According to LDA, Mg2NiCu(110) surface (space group Fm-3m, No. 225) (t_film = 6.5 Å) has an E_surf of 1.55 J/m2.

According to optPBE-vdW, NiCo2Se4(010) surface (space group C2/m, No. 12) (t_film = 3.5 Å) (remark: doubtful: it includes the strain energy of another functional's geometry) has an E_surf of 0.44 J/m2.

According to GGA-PBEsol, Cs5AuAsP (space group R3m) has a longitudinal sound velocity v_l (polycrystalline) of 2.245 km s⁻¹, a S-wave velocity of the polycrystalline material of 1.134 km s⁻¹ and a θ_D from elastic constants of 113.2 K.

According to TASK, a sheet of CrAlSe3 (space group P21/m) (2 layers) has a maximum spin magnetic moment on a single atom of 3.466 μB.

According to r²SCAN+SOC, Ti2Ag3(100) surface (space group P4/nmm, No. 129) (t_film = 5.0 Å) (remark: doubtful) has a magnetic moment of 0.45 μ_B/atom.

According to MACE-MPA-0 (machine-learned potential), calcium-site potassium in CsCaP (space group P4/nmm, No. 129) (1 out of 8) has a ΔE_sub of 1.71 eV.

At the GGA-PBEsol level, Sc2Zn3Al(10-10) surface (space group P63/mmc, No. 194) (t_film = 13.6 Å) shows an E_surf of 1.49 J/m2.

According to HSE03, In3AsS3 (space group Cm, No. 8) has a theoretical E_gap of 0.98 eV.

According to OFR2, aluminum-site lead (site 2 of 5) in La2AuAl7 (space group P4mm, No. 99) (1 out of 28) (remark: doubtful: it includes the strain energy of another functional's geometry) has a ΔE_sub of 0.95 eV.

At the GGA-PBEsol level, YCuO3 (space group Pbcm) shows an effective mass of electrons of 3.37 mₑ.

At the optB88-vdW level, a neutral selenium antisite on the mercury site (site 3 of 3) in CdHg6ZnSe8 (space group P-42m, No. 111) (32-atom cell, chemical potentials of the pure elements) (remark: doubtful: it includes the strain energy of another functional's geometry) shows a defect formation energy of 1.37 eV.

According to r²SCAN, Cu3Al4(11-20) surface (space group R-3m, No. 166) (t_film = 7.0 Å) has a mean density of states in a window of roughly ±0.2 eV centred on E_F of 0.390 states/eV per atom.

At the HSE level, MgCdS2(100) surface (space group P-4m2, No. 115) (t_film = 14.2 Å) shows an E_surf of 0.50 J/m2.

According to GGA-PBEsol, LiAgSO4 (space group I-4, No. 82) has a frequency of the lowest Γ-point optical mode (negative values denote imaginary frequencies) of 85.28 cm⁻¹, a mean high-frequency relative permittivity of 2.670, a n_avg (long-wavelength limit, mean over directions) of 1.634 and a birefringence (n_e − n_o) of 0.018.

At the LDA level, silicon-site rhenium (4-fold site) in Pt2Si3 (space group P63/mmc, No. 194) (1 out of 18) shows a mean density of states in a window of roughly ±0.4 eV centred on E_F of 0.360 states/eV per atom.

According to GGA-PBEsol, a slab cut parallel to the (110) plane of Ti4FeNi (thickness of about 8 Å, with substitution of the outermost Fe by Cr) has a vacuum work function of 4.32 eV.